Calculated properties

formula  system  theory  remark  shortest I-Ni distance (adsorbate I, surface Ni) [Å]  shortest Si-Ni distance (adsorbate Si, surface Ni) [Å]  maximum I–Si bond distance in the adsorbate [Å]  length of the Si–H bond in the adsorbed state [Å]
SiHI2 adsorbed on the Ni/Si-terminated (111) surface of NiSi precovered with Ni at 7.8 nm⁻²  A = 1.16 nm²  rev-vdW-DF2  an adsorbate has partly split; an adsorbed state may be short-lived  2.52  2.18  3.00  1.50